Simulation summary

At the r2SCAN meta-GGA level, CrNiC in Pmm2 shows a net magnetization of 0.16 Bohr magnetons per atom. According to r2SCAN meta-GGA, BaSrHf2N4 in P21 has a net magnetization of 0.00 Bohr magnetons per atom. According to r2SCAN+U, DyNiO4Pt in C2/c (remark: 4f moments left out; the magnetic order is undecided) has a net magnetization of 0.00 Bohr magnetons per atom. According to r2SCAN meta-GGA, La3Ta2Zr5 in Pmc21 has a net magnetization of 0.00 Bohr magnetons per atom. According to r2SCAN meta-GGA, Cu2O4Zn3 in Pmc21 has a net magnetization of 0.00 Bohr magnetons per atom. According to r2SCAN+U, Cr2GaNaO4 in I-42m has a net magnetization of 0.00 Bohr magnetons per atom. At the r2SCAN meta-GGA level, Ba3ScInN4 in P4/nmm shows a net magnetization of 0.00 Bohr magnetons per atom. At the r2SCAN+rVV10 level, Sc3Si4Bi3 in Pmm2 shows a net magnetization of 0.00 Bohr magnetons per atom.